Simulation summary

| crystal | symmetry | case | functional | result |
|---|---|---|---|---|
| Ni5AuIn2 | I4/mmm, tetragonal | - | PBEsol | magnetic moment 0.03 μB/atom |
| Np2Rh2In | P4/mbm, tetragonal | (100) surface plane, t_film = 3.7 Å | r2SCAN | surface energy 1.17 J/m2 |
| HfSnPt2Se8 | C2/m, monoclinic | point defect v_Se^{0} (site 2 of 4), 24-atom supercell | OFR2 | density of states within about 0.4 eV of the Fermi level 0.238 states/eV per atom |
| Ti4AlGeN2 | P-6m2, hexagonal | (11-20) surface plane, t_film = 4.5 Å | HSE06 | computed band gap 0.00 eV |